Calculated properties

Within r²SCAN, CaEu$_3$N$_2$Pd [R3m] (remark: the magnetic order is undecided) is found to have a net spin moment of 0.00 Bohr magnetons per atom.
half-Heusler BiNiSc [F-43m] was studied in GGA-PBE, where its net spin moment equals 0.00 Bohr magnetons per atom.